Computed values

| formula | space group | case | theory | Bader charge of Ar [e] | Bader volume of Ar [Å³] |
|---|---|---|---|---|---|
| Si2Zr | #63 | argon interstitial defect (Ar_i), most stable site, Ar takes a site of Si and pushes that atom out, Ar next to 2 Zr and 7 Si, host Si displaced off the lattice sites | r²SCAN | -0.23 | 15.7 |